Calculated properties

monoclinic B$_{2}$GdNi$_{2}$ (11$\bar{1}$) surface (C2/c) / r²SCAN / surface formation energy 1.7 J/m²
monoclinic LuO$_{9}$Sb$_{3}$ (Cc) / r2SCAN+rVV10 / modulus of rigidity 38 GPa / modulus of elasticity 102 GPa
orthorhombic NdNiO$_{3}$ (100) surface / r²SCAN / surface formation energy 1.5 J/m²
MgZr2H6 (P-3m1) / r²SCAN / mass loss as H$_{2}$ in the first decomposition step 0.95 %